[r2SCAN] SbB2O4F (P3_2): mean phonon frequency (Sb) = 150 cm-1, mean phonon frequency (B) = 850 cm-1, mean phonon frequency (O) = 555 cm-1, mean phonon frequency (F) = 341 cm-1
[r2SCAN+U] Sc3CrO6 (R-3): mean phonon frequency (Sc) = 294 cm-1, mean phonon frequency (Cr) = 324 cm-1, mean phonon frequency (O) = 449 cm-1
[r2SCAN+U+rVV10] MoOCl3 (P2_1/c): mean phonon frequency (Mo) = 214 cm-1, mean phonon frequency (O) = 431 cm-1, mean phonon frequency (Cl) = 193 cm-1
[r2SCAN] CuAl3P2Se2 (P-4m2): mean phonon frequency (Cu) = 120 cm-1, mean phonon frequency (Al) = 308 cm-1, mean phonon frequency (P) = 305 cm-1, mean phonon frequency (Se) = 162 cm-1
[r2SCAN] MgGaON (Pca2_1): mean phonon frequency (Mg) = 350 cm-1, mean phonon frequency (Ga) = 241 cm-1, mean phonon frequency (O) = 447 cm-1, mean phonon frequency (N) = 590 cm-1
[r2SCAN] Ca4Hf4O11 (Pm): mean phonon frequency (Ca) = 200 cm-1, mean phonon frequency (Hf) = 158 cm-1, mean phonon frequency (O) = 401 cm-1
[r2SCAN] AuSc3O6 (P-1): mean phonon frequency (Au) = 163 cm-1, mean phonon frequency (Sc) = 267 cm-1, mean phonon frequency (O) = 444 cm-1
[r2SCAN] Sr2SnO4 (P42/ncm): mean phonon frequency (Sr) = 137 cm-1, mean phonon frequency (Sn) = 226 cm-1, mean phonon frequency (O) = 376 cm-1
[r2SCAN] Sn7GeO16 (Immm): mean phonon frequency (Sn) = 216 cm-1, mean phonon frequency (Ge) = 253 cm-1, mean phonon frequency (O) = 476 cm-1
[r2SCAN+rVV10] Cu(AsF6)2 (P-1): mean phonon frequency (Cu) = 203 cm-1, mean phonon frequency (As) = 343 cm-1, mean phonon frequency (F) = 359 cm-1
[r2SCAN] Sr2CuTe2F2 (P-4m2): mean phonon frequency (Sr) = 122 cm-1, mean phonon frequency (Cu) = 132 cm-1, mean phonon frequency (Te) = 97 cm-1, mean phonon frequency (F) = 244 cm-1
[r2SCAN] Rb2NaAl3F12 (P21/m): mean phonon frequency (Rb) = 72 cm-1, mean phonon frequency (Na) = 205 cm-1, mean phonon frequency (Al) = 464 cm-1, mean phonon frequency (F) = 327 cm-1
[r2SCAN] ilmenite-type ZnGeO3: mean phonon frequency (Zn) = 175 cm-1, mean phonon frequency (Ge) = 285 cm-1, mean phonon frequency (O) = 494 cm-1
[r2SCAN+rVV10] CuInTe2 (Pmn2_1): mean phonon frequency = 114 cm-1, Debye temperature of the mean phonon frequency = 219 K, widest phonon gap = 7 cm-1, zero point energy = 21.2 meV/atom, isochoric specific heat at 298 K = 0.223 J/(g K) [experiment: CuInTe2 (chalcopyrite, I-42d): Debye temperature 195 K]
[r2SCAN] Ag2CuPS4 (I-4): mean phonon frequency (Ag) = 66 cm-1, mean phonon frequency (Cu) = 112 cm-1, mean phonon frequency (P) = 375 cm-1, mean phonon frequency (S) = 259 cm-1
[r2SCAN] SrAl2S4 (Cccm): mean phonon frequency (Sr) = 99 cm-1, mean phonon frequency (Al) = 335 cm-1, mean phonon frequency (S) = 248 cm-1
[r2SCAN] HfNbO4 (I41md): mean phonon frequency = 332 cm-1, Debye temperature of the mean phonon frequency = 637 K, widest phonon gap = 0 cm-1, zero point energy = 61.7 meV/atom, isochoric specific heat at 298 K = 0.352 J/(g K)
[r2SCAN+U] Mg2MnTaO6 (P1): mean phonon frequency (Mg) = 324 cm-1, mean phonon frequency (Mn) = 277 cm-1, mean phonon frequency (Ta) = 176 cm-1, mean phonon frequency (O) = 451 cm-1
[r2SCAN+rVV10] Ag3Hg2In3Te8 (P-4): mean phonon frequency (Ag) = 79 cm-1, mean phonon frequency (Hg) = 58 cm-1, mean phonon frequency (In) = 114 cm-1, mean phonon frequency (Te) = 109 cm-1
[r2SCAN] Na2BaSi2O6 (P2_1): mean phonon frequency (Na) = 193 cm-1, mean phonon frequency (Ba) = 97 cm-1, mean phonon frequency (Si) = 588 cm-1, mean phonon frequency (O) = 472 cm-1
[r2SCAN+U] LuWO4 (P2/c): mean phonon frequency (Lu) = 132 cm-1, mean phonon frequency (W) = 183 cm-1, mean phonon frequency (O) = 458 cm-1
[r2SCAN+rVV10] IrTe6I3 (R-3c): mean phonon frequency (Ir) = 139 cm-1, mean phonon frequency (Te) = 117 cm-1, mean phonon frequency (I) = 67 cm-1
[r2SCAN] HfGeO4 (I4_1/amd): mean phonon frequency (Hf) = 162 cm-1, mean phonon frequency (Ge) = 317 cm-1, mean phonon frequency (O) = 481 cm-1
[r2SCAN+U] LaV(PO4)2 (C2): mean phonon frequency (La) = 116 cm-1, mean phonon frequency (V) = 304 cm-1, mean phonon frequency (P) = 641 cm-1, mean phonon frequency (O) = 507 cm-1
[r2SCAN+rVV10] NaSmSe2 (R-3m): mean phonon frequency (Na) = 145 cm-1, mean phonon frequency (Sm) = 107 cm-1, mean phonon frequency (Se) = 133 cm-1
[r2SCAN] BaZnO2 (Pnma): mean phonon frequency (Ba) = 105 cm-1, mean phonon frequency (Zn) = 174 cm-1, mean phonon frequency (O) = 348 cm-1
[r2SCAN] Ga8BiAs7 (F-43m): mean phonon frequency (Ga) = 171 cm-1, mean phonon frequency (Bi) = 103 cm-1, mean phonon frequency (As) = 181 cm-1
[r2SCAN] KMnP (P4/nmm): mean phonon frequency (K) = 125 cm-1, mean phonon frequency (Mn) = 170 cm-1, mean phonon frequency (P) = 236 cm-1
[r2SCAN] Ti6Pd7Al16 (Fm-3m): mean phonon frequency (Ti) = 184 cm-1, mean phonon frequency (Pd) = 144 cm-1, mean phonon frequency (Al) = 286 cm-1
[r2SCAN] Rb2Gd4Cu4S9 (C2/m): mean phonon frequency (Rb) = 85 cm-1, mean phonon frequency (Gd) = 109 cm-1, mean phonon frequency (Cu) = 103 cm-1, mean phonon frequency (S) = 234 cm-1
[r2SCAN+rVV10] Sr(H2PO2)2 (C2/c): mean phonon frequency (Sr) = 137 cm-1, mean phonon frequency (H) = 1406 cm-1, mean phonon frequency (P) = 505 cm-1, mean phonon frequency (O) = 457 cm-1
[r2SCAN] BaFe2Al9 (P6/mmm): mean phonon frequency (Ba) = 74 cm-1, mean phonon frequency (Fe) = 236 cm-1, mean phonon frequency (Al) = 250 cm-1